We ran r2SCAN+rVV10 on the band of the O-H stretch of weakly hydrogen-bonded OH bonded to Hf and three Mg (the higher in wavenumber of 2 such; one mode per cell) at the reacting site after the step O-H* + Hf(NMe2)4 → O-Hf(NMe2)3* + HNMe2 on hydroxylated MgO(111) with 13.1 bridging OH groups per nm² (0.9 nm² cell) (remark: not checked against measurements; the product may have lower forms) and found that its out-of-plane IR intensity per cell is 5.5 km/mol.